Simulation summary

PBE0-D3(BJ)/SMD//B3LYP-D4 with 12 explicit outer waters predicts that the aqueous equilibrium [Fe(C6H5O2)(H2O)4]⁺ ⇌ [Fe(C6H4O2)(H2O)4] + H⁺ (ligand, in any protonation state: catecholate) (remark: the same calculation in ωB97M-V/SMD missed its lab check; the method's mean absolute error on like measurements is 2.2 log units) has a pK_a at 25 °C of 4.1.
ωB97M-V/C-PCM//B3LYP-D4 with no outer waters and a literature proton hydration energy predicts that [Cu(C2H3N3)2(H2O)3]²⁺(aq) ⇌ [Cu(C2H2N3)(C2H3N3)(H2O)3]⁺(aq) + H⁺(aq) (ligand, in any protonation state: 1,2,4-triazole) (remark: the same calculation in ωB97M-V/SMD missed its lab check) has a pK_a at 25 °C of 1.2.